With DFT (PBEsol), we obtain for tetragonal Sc₂CoAg [#123] (at 3 GPa) an electronic DOS in a window of about ±0.2 eV centered on the Fermi energy of 0.721 states/eV per atom, a mean magnitude of the group velocity on the Fermi surface of 3.939 10⁵ m/s, a near-EF spin polarization of 1.04 % and a highest spin magnetic moment among all atomic sites of 0.476 Bohr magnetons. With DFT (PBEsol), we obtain for tetragonal Sr₂GaO₄ [#139] (on the lattice of Sr2AlO4) (remark: doubtful: the average over energy may be far from the value at the Fermi level itself, and can even change the other way) an electronic DOS in a window of about ±0.2 eV centered on the Fermi energy of 1.321 states/eV per atom. With DFT (LDA), we obtain for trigonal Ga₂SbN₂As [#156] an electronic DOS in a window of about ±0.2 eV centered on the Fermi energy of 0.153 states/eV per atom. With WC, we obtain for rhombohedral Sr₂AuAl [#160] an electronic DOS in a window of about ±0.2 eV centered on the Fermi energy of 0.874 states/eV per atom, a mean magnitude of the group velocity on the Fermi surface of 3.536 10⁵ m/s, an arithmetic mean of the Voigt and Reuss shear moduli of 7.95 GPa, a VRH Young's modulus of 21.68 GPa, an elastic modulus C11 of 63.63 GPa and an elastic modulus C12 of 27.28 GPa. Calculations on trigonal W₂Si [#164] with DFT (LDA) yield an electronic DOS in a window of about ±0.2 eV centered on the Fermi energy of 0.632 states/eV per atom and a mean magnitude of the group velocity on the Fermi surface of 6.337 10⁵ m/s. With r2SCAN-L, we obtain for tetragonal Zr₂SiPTe₂ [#115] an electronic DOS in a window of about ±0.2 eV centered on the Fermi energy of 0.240 states/eV per atom. Calculations on V7Ir [I4/mmm] with DFT (r2SCAN) yield an electronic DOS in a window of about ±0.2 eV centered on the Fermi energy of 0.882 states/eV per atom. With rVV10, we obtain for ScGa3Se2Te4 [R3m] an electronic DOS in a window of about ±0.2 eV centered on the Fermi energy of 0.516 states/eV per atom. With SCAN, we obtain for CaAgZn2Al [Imm2] an electronic DOS in a window of about ±0.2 eV centered on the Fermi energy of 0.470 states/eV per atom. Calculations on orthorhombic NbRuPtCu [#47] with AM05 yield an electronic DOS in a window of about ±0.2 eV centered on the Fermi energy of 0.248 states/eV per atom and a mean magnitude of the group velocity on the Fermi surface of 4.902 10⁵ m/s. With DFT (LDA), we obtain for Al4AsSbBi2 [P2/m] (remark: doubtful) an electronic DOS in a window of about ±0.2 eV centered on the Fermi energy of 0.479 states/eV per atom. Calculations on orthorhombic ordered Ta₀.₅Nb₁.₅Au [#38] (on the lattice of TaMo3Au2) with DFT (r2SCAN) yield an electronic DOS in a window of about ±0.2 eV centered on the Fermi energy of 0.524 states/eV per atom. Calculations on HfTi2Mo [Immm] (on the lattice of HfTi2Cr) with AM05 yield an electronic DOS in a window of about ±0.2 eV centered on the Fermi energy of 1.112 states/eV per atom and a mean magnitude of the group velocity on the Fermi surface of 3.163 10⁵ m/s. Calculations on tetragonal CaGe₂Al₂ [#129] with DFT (r2SCAN) yield an electronic DOS in a window of about ±0.2 eV centered on the Fermi energy of 0.306 states/eV per atom. With AM05, we obtain for NiSn [Pmmn] an electronic DOS in a window of about ±0.2 eV centered on the Fermi energy of 0.400 states/eV per atom and a mean magnitude of the group velocity on the Fermi surface of 5.704 10⁵ m/s. Calculations on tetragonal Zr₂As [#139] (-2% uniaxial strain along [001]) with DFT (PBEsol) yield an electronic DOS in a window of about ±0.2 eV centered on the Fermi energy of 0.591 states/eV per atom, a total energy per atom referenced to zero strain of 5.367 meV per atom and a uniaxial stress (tension positive) of -4.793 GPa.